First-principles data

r2SCAN+SOC run on TiNbCN (P-6m2), neutral missing niobium atom (V_Nb) (next to 4 C and 1 N), 36-atom cell, from the pure elements finished: defect formation energy = 4.3 eV
PET-OMat-S (machine-learned potential) run on Hf4ZnGaN2 (P-6m2), neutral missing hafnium atom (V_Hf) (site 2 of 2), 32-atom cell, from the pure elements finished: defect formation energy = 2.8 eV
r2SCAN run on Ti2Ni9Zn (P4/mmm), neutral missing titanium atom (V_Ti), 48-atom cell, from the pure elements (remark: doubtful: it includes the strain energy of another functional's geometry) finished: defect formation energy = 3.5 eV
HSE06 run on CuTe2Se2 (P-1), neutral interstitial hydrogen (H_i), 30-atom cell, from the pure elements (remark: doubtful: it includes the strain energy of another functional's geometry) finished: defect formation energy = 0.2 eV
r2SCAN run on RbHgTlCl6 (P312), neutral interstitial lithium (Li_i), 27-atom cell, from the pure elements finished: defect formation energy = -2.3 eV
HSE06 run on CdHgZn2S4 (Pm), neutral missing sulfur atom (V_S) (next to 1 Cd, 2 Hg and 1 Zn), 32-atom cell, from the pure elements finished: defect formation energy = 1.4 eV
SevenNet-0+D3(BJ) (machine-learned potential) run on InAlAsSb (P3m1), neutral aluminum on the antimony site (Al_Sb), 36-atom cell, from the pure elements finished: defect formation energy = 1.5 eV
HSE06 run on Pt2SnBi (P-6m2), neutral interstitial nitrogen (N_i), 32-atom cell, from the pure elements (remark: doubtful: it includes the strain energy of another functional's geometry) finished: defect formation energy = 3.5 eV
LDA run on ZrMn6AlSn5 (P-6m2), neutral Zr-on-Sn antisite (site 1 of 4), 39-atom cell, from the pure elements (remark: doubtful: it includes the strain energy of another functional's geometry) finished: defect formation energy = -0.1 eV
r2SCAN run on UPd2S4 (C2/c), neutral S-on-Pd antisite, 28-atom cell, from the pure elements finished: defect formation energy = 1.9 eV
HSE06 run on RhCoNi4Al6 (Pmm2), neutral missing nickel atom (V_Ni) (site 2 of 4), 24-atom cell, from the pure elements (remark: doubtful: it includes the strain energy of another functional's geometry) finished: defect formation energy = 1.0 eV
mBEEF run on AuAg2Sn (P4/mmm), neutral gold on the silver site (Au_Ag), 32-atom cell, from the pure elements (remark: doubtful: it includes the strain energy of another functional's geometry) finished: defect formation energy = 0.0 eV
PBEsol run on ScHfMo4 (F-43m), neutral molybdenum on the hafnium site (Mo_Hf), 24-atom cell, from the pure elements finished: defect formation energy = 1.2 eV
PET-OMAD-S (machine-learned potential) run on BaSrZn2SiSn (P3m1), neutral Zn-on-Sn antisite, 24-atom cell, from the pure elements finished: defect formation energy = 1.2 eV
PBEsol run on MnCo4Ga3 (R-3m), neutral missing cobalt atom (V_Co) (8-fold site), 32-atom cell, from the pure elements finished: defect formation energy = 0.8 eV
SevenNet-0 (machine-learned potential) run on K4AgAuP2 (C2/m), neutral phosphorus on the silver site (P_Ag), 32-atom cell, from the pure elements finished: defect formation energy = 0.3 eV
r2SCAN run on Li2MgSi (F-43m), neutral Li vacancy (next to 4 Li and 4 Mg), 64-atom cell, from the pure elements finished: defect formation energy = 0.0 eV
PBEsol run on RbK3Na2As2 (P3m1), neutral sodium on the potassium site (Na_K) (next to 4 As, 4 K and 3 Na), 32-atom cell, from the pure elements finished: defect formation energy = 0.1 eV
r2SCAN+SOC run on BaNi2Ga2 (Cmcm), neutral missing barium atom (V_Ba), 30-atom cell, from the pure elements (remark: doubtful: it includes the strain energy of another functional's geometry) finished: defect formation energy = 3.3 eV
r2SCAN run on Zr3MoRu2Si3 (Cm), neutral silicon on the ruthenium site (Si_Ru), 27-atom cell, from the pure elements finished: defect formation energy = 1.7 eV
r2SCAN run on LaSc2O4 (Fd-3m), neutral missing scandium atom (V_Sc), 56-atom cell, from the pure elements (remark: doubtful) finished: defect formation energy = 0.6 eV
MACE-MPA-0 (machine-learned potential) run on In2AlP3 (Pm), neutral P vacancy (site 6 of 6), 24-atom cell, from the pure elements finished: defect formation energy = 2.5 eV
r2SCAN run on Mg3Pt12Ge (P4/mmm), neutral missing platinum atom (V_Pt) (site 3 of 5), 32-atom cell, from the pure elements finished: defect formation energy = 1.7 eV
r2SCAN+rVV10 run on Ru2Ni3CuAl6 (P4mm), neutral copper on the ruthenium site (Cu_Ru) (site 2 of 2), 48-atom cell, from the pure elements (remark: doubtful) finished: defect formation energy = 0.5 eV
HSE06+D3(BJ) run on Sn4S7Te (Pm), neutral S-on-Sn antisite (site 1 of 4), 24-atom cell, from the pure elements (remark: doubtful: it includes the strain energy of another functional's geometry) finished: defect formation energy = 2.7 eV
PBEsol run on WTiSn2S8 (C2/m), neutral S interstitial, 24-atom cell, from the pure elements (remark: doubtful: the cell's symmetry or starting geometry may have kept it from a lower structure) finished: defect formation energy = 2.1 eV
MACE-MPA-0 (machine-learned potential) run on Ba2Au3Ge (Pmm2), neutral Ba vacancy (next to 8 Au and 4 Ge), 24-atom cell, from the pure elements finished: defect formation energy = 2.9 eV
PBEsol run on W3B (Cmcm), neutral B vacancy, 24-atom cell, B-rich finished: defect formation energy = 2.6 eV
r2SCAN+D3(BJ)-ATM run on CaPtZnAl2 (I4mm), neutral missing aluminum atom (V_Al), 25-atom cell, from the pure elements finished: defect formation energy = 2.0 eV
HSE06 run on HfTaVC2 (R3m), neutral Hf vacancy, 35-atom cell, from the pure elements (remark: doubtful: it includes the strain energy of another functional's geometry) finished: defect formation energy = 5.6 eV
vdW-DF3-opt2 run on In4N3As (P3m1), neutral missing nitrogen atom (V_N) (site 2 of 3), 32-atom cell, from the pure elements finished: defect formation energy = 1.3 eV
PBEsol run on YSc2Al (P4/mmm), neutral aluminum on the yttrium site (Al_Y), 32-atom cell, from the pure elements finished: defect formation energy = -0.1 eV